Simulation summary

Bi2HgS4 (bismuth mercury sulfide) (C2/m, #12)
functional: r²SCAN
density ρ: 5.96 g/cm³
decomposition energy ΔEd (compound minus competing phases): 31 meV atom⁻¹
cohesive energy: 2.75 eV atom⁻¹
experiment: Bi2HgS4 (grumiplucite, C2/m): density 7.02 g/cm³ (calculated from X-ray cell)

scheelite-type barium tungstate
functional: r²SCAN
density ρ: 6.33 g/cm³
decomposition energy ΔEd (compound minus competing phases): -91 meV atom⁻¹
cohesive energy: 6.44 eV atom⁻¹
experiment: density 6.35 g/cm³ (tetragonal)

Zr2Be2I (zirconium beryllium iodide) (P-6m2, #187)
functional: r²SCAN
density ρ: 6.00 g/cm³
decomposition energy ΔEd (compound minus competing phases): 70 meV atom⁻¹
cohesive energy: 4.45 eV atom⁻¹
DOS at the Fermi level: 0.70 per eV per atom

CdI (cadmium iodide) (P-3m1, #164)
functional: r2SCAN+rVV10
density ρ: 5.36 g/cm³
decomposition energy ΔEd (compound minus competing phases): 57 meV atom⁻¹
cohesive energy: 1.87 eV atom⁻¹

AcSBr (R-3m, #166), ISPIN = 1
functional: r2SCAN+rVV10
density ρ: 5.56 g/cm³
cohesive energy: 5.24 eV atom⁻¹

intermetallic La2MgPd2 (P4/mbm, #127)
functional: r²SCAN
density ρ: 6.82 g/cm³
decomposition energy ΔEd (compound minus competing phases): -4 meV atom⁻¹
cohesive energy: 4.29 eV atom⁻¹
DOS at the Fermi level: 0.66 per eV per atom

Lu3Mg2Sb3O14 (R-3m, #166)
functional: r²SCAN
density ρ: 7.41 g/cm³
decomposition energy ΔEd (compound minus competing phases): 7 meV atom⁻¹
cohesive energy: 5.57 eV atom⁻¹

marcasite-type iron diselenide
functional: r2SCAN+rVV10
density ρ: 7.28 g/cm³
cohesive energy: 3.78 eV atom⁻¹
experiment: density 7.134 g/cm³ (ferroselite, 298 K, X-ray cell volume)

intermetallic Ti2NiPt5 (Pmm2, #25)
functional: r²SCAN
density ρ: 16.09 g/cm³
cohesive energy: 6.13 eV atom⁻¹
DOS at the Fermi level: 0.421 per eV per atom

SrMgS2 (R-3m)
functional: r²SCAN
density ρ: 3.28 g/cm³
decomposition energy ΔEd (compound minus competing phases): 78 meV atom⁻¹
cohesive energy: 4.35 eV atom⁻¹

lithium tungstate (Fd-3m, #227)
functional: GGA-PBE
density ρ: 5.56 g/cm³
decomposition energy ΔEd (compound minus competing phases): 10 meV atom⁻¹
cohesive energy: 5.69 eV atom⁻¹

HfAu2 (I4/mmm)
functional: r²SCAN
density ρ: 17.27 g/cm³
decomposition energy ΔEd (compound minus competing phases): -45 meV atom⁻¹
cohesive energy: 5.00 eV atom⁻¹
DOS at the Fermi level: 0.37 per eV per atom

KAlSi (P4/nmm)
functional: r²SCAN
density ρ: 2.09 g/cm³
decomposition energy ΔEd (compound minus competing phases): -60 meV atom⁻¹
cohesive energy: 3.19 eV atom⁻¹
DOS at the Fermi level: 0.15 per eV per atom

FeSi-type ZrSb
functional: r²SCAN
density ρ: 7.75 g/cm³
decomposition energy ΔEd (compound minus competing phases): 9 meV atom⁻¹
cohesive energy: 4.92 eV atom⁻¹
DOS at the Fermi level: 0.44 per eV per atom

Mo5Sn (P4/nmm)
functional: r²SCAN
density ρ: 9.59 g/cm³
decomposition energy ΔEd (compound minus competing phases): 98 meV atom⁻¹
cohesive energy: 5.14 eV atom⁻¹
DOS at the Fermi level: 0.63 per eV per atom

intermetallic CeRh (Pm-3m, #221)
functional: GGA-PBE
density ρ: 9.50 g/cm³
decomposition energy ΔEd (compound minus competing phases): 114 meV atom⁻¹
cohesive energy: 5.68 eV atom⁻¹
DOS at the Fermi level: 2.75 per eV per atom